Simulation summary

At the DFT-r2SCAN level, InNi6Zr in P4/mmm shows a minimum nickel–indium bond distance d_min of 2.61 Å, a first-neighbor distance r(Ni–Ni) of 2.61 Å and a minimum zirconium–nickel bond distance d_min of 2.62 Å.

According to DFT-r2SCAN, Al5BaInSr4 in P-6m2 has a PDOS(E_F) of barium 5d orbitals per eV per atom of Ba of 0.71, a PDOS(E_F) of strontium 4d orbitals per eV per atom of Sr of 0.46, a PDOS(E_F) of indium 5s orbitals per eV per atom of In of 0.009, a PDOS(E_F) of indium 5p orbitals per eV per atom of In of 1.50 and a PDOS(E_F) of aluminum 3p orbitals per eV per atom of Al of 0.38.

At the r²SCAN+rVV10 level, CoIrTe4 in P2/m shows an unscreened free-carrier plasma energy ħω_p of 4.26 eV, a lowest principal unscreened plasma frequency of 3.20 eV, a position of the lowest plasmon resonance of 19.41 eV, a solar absorptance of an opaque sample of 45 %, a daylight transmission at 10 nm thickness of 25 % and a hyperbolic window width of 0.00 eV.

According to r²SCAN+rVV10, recoil-free γ-ray resonance absorption by neptunium-237 in BiNa3Np2Se6 in C2/m has a Np Mössbauer shift δ (w.r.t. NpAl2) of 24 mm/s.

At the DFT-r2SCAN level, Ag2AlGa in Pmm2 shows an Ag 4d PDOS per atom integrated over occupied states of 9.8, an Ag 4d-band center vs. E_F (occupied states) of -5.61 eV, a Ga 4s PDOS per atom integrated over occupied states of 1.3, a Ga 4s-band center vs. E_F (occupied states) of -6.20 eV, a Ga 4p PDOS per atom integrated over occupied states of 2.3 and a Ga 4p-band center vs. E_F (occupied states) of -4.11 eV.

At the r²SCAN+rVV10 level, Li2NaSe4V in I-42m shows a V 3d PDOS per atom integrated over occupied states of 3.7, a centroid of the occupied V 3d PDOS (E_VBM = 0) of -2.08 eV, a Se 4p PDOS per atom integrated over occupied states of 4.8 and a centroid of the occupied Se 4p PDOS (E_VBM = 0) of -1.69 eV.

According to DFT-r2SCAN, Ag5Ba2Zn3 in P-4m2 has a plasma energy ħω_p of 3.99 eV, a root-mean-square Fermi velocity of 6.59 ×10⁵ m/s, a ρ_0 × λ of 21.4 ×10⁻¹⁶ Ω m², an ω_p,min of 3.42 eV, a largest principal plasma frequency of 4.25 eV and a product of resistivity and electron mean free path along the most favourable axis of 18.6 ×10⁻¹⁶ Ω m².

At the DFT-r2SCAN level, Sc9Te2 in Cmc21 shows a density of states at the Fermi energy of 0.69 per eV per atom.